Calculated properties

With HSE06-D3(BJ)//r²SCAN+rVV10, we obtain for the reaction SbH3(g) → SbH2* + H* (dissociative adsorption) at two neighbouring atoms of a step's edge (bare Si and bare Si) on Si(001)-(2×1):H surface with SB steps of the nonrebonded type, bare only at the reaction site (4.73 nm² surface cell) (remark: not checked against measurements) a reaction energy relative to the separated reactants of -2.94 eV.
With r²SCAN molecular dynamics, we obtain for the recoil ejection of H2O from the surface of fluorinated monoclinic HfO2(001), with 7.6 bridging F per nm², then modified (added HF: 5.7 per nm²) (H$_{2}$O recoiling as a unit along the outward normal, bound to the surface by 1 O–Hf bond, its O initially 0.31 Å below the uppermost atom, 1.06 nm² supercell at 0 K) (remark: not checked against measurements) an estimated outward kinetic energy of the ejected H$_{2}$O after a recoil of 1.658 eV of 0.14 eV and an estimated outward kinetic energy of the ejected H$_{2}$O after a recoil of 2.764 eV of 1.21 eV.
With DFT (PBEsol), we obtain for Nd-substituted polar orthorhombic ZrO$_{2}$ with Nd on 6.25% of cation sites and 1.56% of the O sites vacant to compensate it (+2% biaxial strain relative to the polar phase's (001) plane, lowest-energy orientation for this phase, one Zr$_{30}$Nd$_{2}$O$_{63}$ SQS cell) (remark: not checked against measurements) a pseudocubic short-axis length of 5.015 angstrom, a length of the middle pseudocubic axis of 5.175 angstrom and a longest cell edge in the pseudocubic setting of 5.385 angstrom.
With DD-RSH-CAM, we obtain for Pt on Hf's site in 1T-HfS2 (space group P-3m1) a zero-phonon energy for hole capture at a centre of charge -1 of 1.78 eV.
Calculations on the gas-phase dissociative electron attachment e⁻ + PMe2(NEtMe) → PMe(NEtMe)⁻ + CH3 with CCSD(T)//ωB97X-D3(BJ) (remark: not checked against measurements) yield a thermochemical threshold at 0 K of 2.39 eV.
With DD-PBE0 on r²SCAN+rVV10 geometries, we obtain for a CaTiO$_{3}$-based perovskite alloy with 6 Sr on the Ca sublattice and 6 Zr on the Ti sublattice per 8 formula units (one SQS supercell relaxed to zero stress, P1 symmetry) (remark: not checked against measurements) a calculated band gap of 5.01 eV.
Calculations on a Si atom (bonded to 2 H and N, and to N of the surface) of intact adsorbed trisilylamine on bare cubic TaN(100), distorted (coverage 0.65 per nm²) with r²SCAN ΔSCF on r²SCAN+rVV10 geometries (remark: its lab check passed, but had no case like this; the thin slab distorts; the surface is metastable, as it has a lower form; the slab is probably too thin, so it may be 0.4 eV off; at best metastable, as a reacted form is lower; a bond of the surface opens) yield a Si 2p3/2 BE (vs. E$_{F}$, one-point calibration to experiment) of 101.59 eV.
With HSE06 on r²SCAN geometries, we obtain for an O atom (neighbours In at 2.06 Å (which has 5 O), In at 2.07 Å (5 O), In at 2.08 Å (6 O); 2.41 Å from the defect) at an O vacancy (charge +2; the missing O was bonded to 4 In; nearest metals In at 2.4 Å, In at 2.4 Å, In at 2.6 Å, In at 2.7 Å and Ga at 3.3 Å) in amorphous In-Ga-Zn oxide (In:Ga:Zn = 3:2:1) (remark: such values missed their lab check; a learned potential made the glass; includes a lasting rearrangement of the glass) an oxygen-17 quadrupolar coupling C_Q of 4.53 MHz and an asymmetry η$_{Q}$ of the quadrupole coupling tensor of 0.48.
Calculations on a Ga atom (neighbours O at 1.82, 1.86 and 1.87 Å; H at 1.59 Å; nearest metal Zn at 3.11 Å; 1.59 Å from the defect) at interstitial H (charge -1; as H on metal; nearest metals Ga at 1.6 Å, Zn at 1.8 Å, Ga at 2.8 Å, Ga at 2.9 Å and In at 3.1 Å) in In-Ga-Zn oxide (amorphous, 1:4:1 metal atomic ratio) with HSE06 ΔSCF on r²SCAN geometries (remark: not checked against measurements; a learned potential made the glass; usually not the lowest form at this charge; includes a lasting rearrangement of the glass; without the cell's charged background, about 0.2 eV higher per unit of positive charge) yield a Ga 2p core-level shift (CLS) from the mean Ga binding energy in the pristine film of -0.47 eV.
Calculations on single V atom on free-standing monolayer 1H-TaS$_{2}$ with one S of the top layer substituted by O with RPBE on rev-vdW-DF2 geometries (remark: the same calculation in r2SCAN+rVV10 missed its lab check) yield a binding strength at the deepest site, measured from the isolated atom (positive if bound) of 4.87 eV, a transition-state energy relative to the isolated atom, for passage through the sheet of -2.14 eV, a relative energy of the deepest site (zero: adatom on pristine sheet) of -0.24 eV and an energy of the penetration transition state referenced to the adatom on the pristine sheet of 2.49 eV.
With transition-state theory on r²SCAN+rVV10, we obtain for the reaction Si-O + H2 → Si-H + H-O of one molecule with one Si-O bond in amorphous Zn2SiO4 (at one 1.61 Å bond picked as typical, with the attacked Si bonded to 4 O, and the leaving O to 1 Si and 2 Zn at angles of 118° and 148° to the bond) (remark: not checked against measurements; a learned potential made the glass; other bonds change too; the search is unsure in glasses with a metal; reducing the cations instead may be far more favourable; the highest of 2 saddles; rough, as the saddle's unstable mode wasn't resolved; the attacked bond doesn't fully break; a higher saddle may lie on the way; no tunnelling or back reaction) a log₁₀ of the elementary-step rate constant in s⁻¹ once the molecule has reached the bond, at 400 °C of -3.6, a log10 of the reaction rate per bond in s⁻¹ at 400 °C, in equilibrium with the gas at 1 bar of -8.5, a log₁₀ of the elementary-step rate constant in s⁻¹ once the molecule has reached the bond, at 900 °C of 2.8 and a log10 of the reaction rate per bond in s⁻¹ at 900 °C, in equilibrium with the gas at 1 bar of -2.2.
Calculations on a gain peak (mostly the symmetric C-H stretch of CH2 bonded to C and Ir) in the infrared difference spectrum (after less before, reacting groups only, field normal to the surface, 20 cm-1 line width) of the step Pt(MeCp)Me3 → C9H15Pt* + H* (Pt(MeCp)Me3 dissociates at a C-H bond of the ring's methyl) on bare Ir(111) (1.0 nm² cell) with r²SCAN+rVV10 (remark: such values missed their lab check in r2SCAN+rVV10; the product may have lower forms) yield an ω$_{harm}$ of 3057 cm^-1.
Calculations on the bimolecular gas-phase exchange TiH$_{3}$Br + SiH$_{4}$ → TiH$_{4}$ + SiH$_{3}$Br with PBE0-D3(BJ)//ωB97X-D3(BJ) (remark: not checked against measurements) yield an enthalpy change of the reaction at 298 K of 128.9 kJ/mol.
With r2SCAN meta-GGA, we obtain for interfacial diffusion of Pd at the Rh(111)/α-quartz SiO$_{2}$(0001) coincidence interface with O termination (domain-matched at 13:4 surface unit cells, 13.9° twist, SiO$_{2}$ carrying strains of -1.5% and -1.5%) (remark: this method missed its lab check; an idealized interface) an activation energy for diffusion along [$\bar{1}$01] (including any defect formation energy) of 2.48 eV, an activation energy for diffusion along [1$\bar{2}$1] (including any defect formation energy) of 2.48 eV, an activation energy in the easiest direction minus the bulk value of -1.09 eV and a minimum Q$_{gb}$ plus segregation energy, relative to lattice diffusion of -1.62 eV.
With PBEsol ΔSCF on r²SCAN+rVV10 geometries, we obtain for a surface Pd atom (bonded to H and 9 Pd; level with the adsorbate-free surface's top heavy atom; one of 2 alike) beside reacted HCl (split into Cl (on Pd) and H (on Pd)) on bare Pd(111) (coverage 0.95 per nm²) (remark: other products may be lower) a Pd 3d5/2 BE (vs. E$_{F}$, one-point calibration to experiment) of 335.00 eV and a ΔBE(Pd 3d5/2) vs. the substrate peak of -0.09 eV.
With r2SCAN meta-GGA, we obtain for cubic ZnS (F-43m) with Ga on 1.56% of the Zn sites (4.0×10²⁰ cm⁻³) (periodic array of neutral dopants, at the undoped r2SCAN lattice, no spin-orbit coupling) (remark: not checked against measurements) a mean energy of the minority-spin Ga s level in the conduction band (above the valence band edge) of 3.07 eV, a bottom of the minority-spin Ga s level in the conduction band (above the valence band edge) of 2.95 eV, a top of the minority-spin Ga s level in the conduction band (above the valence band edge) of 3.13 eV, a filling of the minority-spin Ga s level in the conduction band of 0.0 % and a share on Ga of the minority-spin Ga s level in the conduction band of 34 %.